Calculated properties

Pt4Zr4CN (C2/m, monoclinic), constrained to the Hf4Zr4CN lattice | r²SCAN | calculated band gap 0.00 eV
TiNb2AlC2 (P63/mmc, hexagonal) | r²SCAN | volume 13.1 Å³/atom
W2TiMoS8 (P3m1, trigonal), biaxial ε∥ = +1.6%, (0001) plane | BEEF-vdW | energy relative to the unstrained cell 6.984 meV/atom | mean in-plane stress, positive in tension 3.592 GPa
Pu3Si2 (P4/mbm, tetragonal) | PBEsol | density of states within about 0.2 eV of the Fermi level 3.600 states/eV per atom | spin polarisation near the Fermi level 77.10 % | largest spin moment on one atom 4.898 μB
MnCo2Zn3 (Cmmm), +0.5% biaxial strain in the (001) plane | PBEsol | lattice constant a 3.636 Å | lattice constant b 10.90 Å | lattice constant c 3.641 Å | density 8.494 g/cm³ | mean distance to the nearest neighbour 2.548 Å | shortest distance from Co to its first shell of neighbours 2.552 Å
ScTi3N4 (P63/mmc, hexagonal) | r²SCAN | lowest optical phonon at the zone centre (negative if imaginary) 86.13 cm⁻¹
Ba2PbTe3 (P-3m1, trigonal), biaxial ε∥ = -1%, (0001) plane | r²SCAN | volume 40.5 Å³/atom
Mn2PtNiN (P4/mmm, tetragonal), external pressure of 10 GPa | LDA | magnetic moment 1.23 μB/atom